Computed values

Formula, Space group, Functional, Remark, Energy of formation [eV per atom]
trigonal Sn3TiS7Te, No. 156, LDA, doubtful: it includes the strain energy of another functional's geometry, -0.75
trigonal ordered InP0.5As0.25Sb0.25, No. 156, SOGGA, -, -0.08
rhombohedral ordered Mg0.25Cd0.5Zn0.25O, No. 160, HSE06, -, -1.51
InGa2PAs2, Imm2, AM05, doubtful: it includes the strain energy of another functional's geometry, -0.29